{"formula": "outward diffusion of B at the Si-terminated tetragonal WSi2(112) surface", "case": "1.2 B atoms/nm², from its most stable site 2.15 to 4.3 Å deep to that up to 2.15 Å deep", "xc": "rev-vdW-DF2 + harmonic transition-state theory", "remark": "not checked against measurements; a lower route may have been missed; the saddle leads to a state with a displaced host atom", "decadic logarithm of the 200 °C rate coefficient in s⁻¹": 3.0, "decadic logarithm of the 300 °C rate coefficient in s⁻¹": 4.8, "decadic logarithm of the 400 °C rate coefficient in s⁻¹": 6.0}
{"formula": "S migration toward the surface in the Al-terminated γ-TiAl(110) slab", "case": "indices of the four-atom cell, 1.5 S atoms/nm², from its most stable site up to 2.15 Å deep to that on the surface", "xc": "rev-vdW-DF2 + harmonic transition-state theory", "remark": "not checked against measurements; metastable, as a structure with a displaced host atom lies lower; the saddle leads to a state with a displaced host atom", "decadic logarithm of the 200 °C rate coefficient in s⁻¹": 4.9, "decadic logarithm of the 300 °C rate coefficient in s⁻¹": 6.3, "decadic logarithm of the 400 °C rate coefficient in s⁻¹": 7.3}
{"formula": "inward migration of atomic phosphorus at the (111) surface of palladium", "case": "1.7 P/nm², most stable surface site → most stable subsurface site within the top 2.15 Å", "xc": "r²SCAN+rVV10 + harmonic transition-state theory on rescaled rev-vdW-DF2 geometries and vibrations", "remark": "not checked against measurements", "decadic logarithm of the 200 °C rate coefficient in s⁻¹": 1.5, "decadic logarithm of the 300 °C rate coefficient in s⁻¹": 3.5, "decadic logarithm of the 400 °C rate coefficient in s⁻¹": 4.8}
{"formula": "inward migration of atomic hydrogen at the (0001) surface of titanium", "case": "H areal density 1.9 × 10¹⁴ cm⁻², depth 0–2.15 Å → 2.15–4.3 Å, lowest-energy subsurface site in each range, w/o tunneling", "xc": "rev-vdW-DF2 + harmonic transition-state theory", "remark": "this method missed its lab check; magnetic, but relaxed without spin", "decadic logarithm of the 200 °C rate coefficient in s⁻¹": 8.4, "decadic logarithm of the 300 °C rate coefficient in s⁻¹": 9.2, "decadic logarithm of the 400 °C rate coefficient in s⁻¹": 9.8}
{"formula": "N in-diffusion at the Mo/Si-terminated tetragonal MoSi2(110) surface", "case": "adsorbed nitrogen at 9.3 atoms per nm² (5 per cell), only the most loosely bound atom leaving the adlayer, from its most favorable surface site to its most favorable site at most 2.15 Å below the surface", "xc": "rev-vdW-DF2 + harmonic transition-state theory", "remark": "not checked against measurements; the layer reconstructs the surface, and other reconstructions may be lower; metastable, as a structure with another adatom moved lies lower; a whole plane shifted sideways, so it may depend on the slab's size", "decadic logarithm of the 200 °C rate coefficient in s⁻¹": 2.8, "decadic logarithm of the 300 °C rate coefficient in s⁻¹": 4.6, "decadic logarithm of the 400 °C rate coefficient in s⁻¹": 5.9}
{"formula": "inward migration of atomic nitrogen at the (100) surface of tungsten", "case": "1.2 N/nm², most stable surface site → most stable subsurface site within the top 2.15 Å", "xc": "rev-vdW-DF2 + harmonic transition-state theory", "remark": "this method missed its lab check", "decadic logarithm of the 200 °C rate coefficient in s⁻¹": -35.4, "decadic logarithm of the 300 °C rate coefficient in s⁻¹": -27.0, "decadic logarithm of the 400 °C rate coefficient in s⁻¹": -21.1}
{"formula": "glassy Ta2O5", "case": "reaction Ta-O + H2S → Ta-SH + H-O of one molecule with one Ta-O bond, single 1.84 Å bond picked for low TS energy, attacked Ta 6-fold coordinated by O, leaving O 2-fold coordinated by Ta, bond angle at that O 141°", "xc": "transition-state theory on r²SCAN+rVV10", "remark": "not checked against measurements; a learned potential made the glass; other bonds change too; the search is unsure in glasses with a metal; includes the molecule's move from another atom, where it may react more easily; the attacked bond doesn't fully break; a higher saddle may lie on the way; no tunnelling or back reaction", "log10 of the rate constant in s⁻¹ from the pre-reaction complex at 400 °C": 6.9, "log10 of the rate constant in s⁻¹ from the pre-reaction complex at 900 °C": 9.4}
{"formula": "amorphous Al3O3N", "case": "reaction Al-N + NH3 → Al-NH2 + H-N of one molecule with one Al-N bond, at one 1.92 Å bond picked as typical, with the attacked Al bonded to 2 O and 2 N, and the leaving N to 4 Al at angles of 100°, 101° and 113° to the bond", "xc": "transition-state theory on r²SCAN+rVV10", "remark": "not checked against measurements; a learned potential made the glass; other bonds change too; may be several orders of magnitude too high; the search is unsure in glasses with a metal; includes the molecule's move from another atom, where it may react more easily; rough, as the saddle's unstable mode wasn't resolved; no tunnelling or back reaction", "log10 of the rate constant in s⁻¹ from the pre-reaction complex at 25 °C": -17.4}
{"formula": "outward diffusion of H at the stepped Rh(211) surface", "case": "the most weakly bound atom of an adsorbed layer of 9.9 H atoms/nm² (7 per cell), with the others left on the surface, from its most stable site 2.15 to 4.3 Å deep to that up to 2.15 Å deep, no tunneling", "xc": "rev-vdW-DF2 + harmonic transition-state theory", "remark": "not checked against measurements", "decadic logarithm of the 200 °C rate coefficient in s⁻¹": 8.0, "decadic logarithm of the 300 °C rate coefficient in s⁻¹": 8.9, "decadic logarithm of the 400 °C rate coefficient in s⁻¹": 9.4}
{"formula": "amorphous HfSiO4", "case": "reaction Si-O + H2S → Si-SH + H-O of one molecule with one Si-O bond, at one 1.62 Å bond picked as typical, with the attacked Si bonded to 4 O, and the leaving O to 2 Si at an angle of 138° to the bond", "xc": "transition-state theory on r²SCAN+rVV10", "remark": "not checked against measurements; a learned potential made the glass; the search is unsure in glasses with a metal; no tunnelling or back reaction", "log10 of the rate constant in s⁻¹ from the pre-reaction complex at 400 °C": -5.5, "log10(r/s⁻¹) for the per-bond rate r at 400 °C and an equilibrium gas pressure of 1 bar": -14.3, "log10 of the rate constant in s⁻¹ from the pre-reaction complex at 900 °C": 2.3, "log10(r/s⁻¹) for the per-bond rate r at 900 °C and an equilibrium gas pressure of 1 bar": -6.0}
{"formula": "glassy InGaZnO4", "case": "reaction Ga-O + H2O → Ga-OH + H-O of one molecule with one Ga-O bond, typical Ga–O bond 1.87 Å, attacked Ga with 5 O, leaving O bonded to 1 Ga, 2 Zn and 1 In, angles to the bond 103°, 106° and 131°", "xc": "transition-state theory on r²SCAN+rVV10", "remark": "not checked against measurements; a learned potential made the glass; other bonds change too; may be several orders of magnitude too high; the search is unsure in glasses with a metal; includes the molecule's move from another atom, where it may react more easily; rough, as the saddle's unstable mode wasn't resolved; the attacked bond doesn't fully break; no tunnelling or back reaction", "log10 of the rate constant in s⁻¹ from the pre-reaction complex at 25 °C": -7.9}
{"formula": "O diffusing outward at the Ru(10-11) surface", "case": "surface coverage of 15.1 O atoms per nm², 10 per supercell, most weakly adsorbed atom going from its most favorable site no deeper than 2.15 Å to its most favorable surface site, the rest left on the surface", "xc": "RPBE + harmonic transition-state theory on rescaled rev-vdW-DF2 geometries and vibrations", "remark": "not checked against measurements; a lower route may have been missed; the highest saddle may be that of a move along the surface", "decadic logarithm of the 200 °C rate coefficient in s⁻¹": 0.5, "decadic logarithm of the 300 °C rate coefficient in s⁻¹": 2.7, "decadic logarithm of the 400 °C rate coefficient in s⁻¹": 4.3}
{"formula": "S out-diffusion at Si-terminated ZrSi2(021)", "case": "lattice axes ordered c < a < b, 1.6 S/nm², outward from the preferred site in the top 2.58 Å to the preferred surface site", "xc": "rev-vdW-DF2 + harmonic transition-state theory", "remark": "not checked against measurements; metastable, as a structure with a displaced host atom lies over 1 eV lower", "decadic logarithm of the 200 °C rate coefficient in s⁻¹": 10.3, "decadic logarithm of the 300 °C rate coefficient in s⁻¹": 10.7, "decadic logarithm of the 400 °C rate coefficient in s⁻¹": 11.1}
{"formula": "outward diffusion of C at the Ni-terminated δ-Ni2Si(100) surface", "case": "axes b < a < c, 1.9 C atoms/nm², from its most stable site 2.15 to 4.3 Å deep to that up to 2.15 Å deep", "xc": "r²SCAN+rVV10 + harmonic transition-state theory on rescaled rev-vdW-DF2 geometries and vibrations", "remark": "not checked against measurements; the saddle leads to a state with a displaced host atom", "decadic logarithm of the 200 °C rate coefficient in s⁻¹": 5.9, "decadic logarithm of the 300 °C rate coefficient in s⁻¹": 7.1, "decadic logarithm of the 400 °C rate coefficient in s⁻¹": 8.0}
{"formula": "glassy Ga2O3", "case": "reaction Ga-O + H2S → Ga-SH + H-O of one molecule with one Ga-O bond, representative scissile bond of 2.01 Å, attacked Ga center 6-fold coordinated by O, departing O 3-fold by Ga, angled 107° and 131° from that bond", "xc": "transition-state theory on r²SCAN+rVV10", "remark": "not checked against measurements; a learned potential made the glass; other bonds change too; the search is unsure in glasses with a metal; no tunnelling or back reaction", "log10 of the rate constant in s⁻¹ from the pre-reaction complex at 400 °C": 11.2, "log10(r/s⁻¹) for the per-bond rate r at 400 °C and an equilibrium gas pressure of 1 bar": -16.2, "log10 of the rate constant in s⁻¹ from the pre-reaction complex at 900 °C": 12.0, "log10(r/s⁻¹) for the per-bond rate r at 900 °C and an equilibrium gas pressure of 1 bar": -7.3}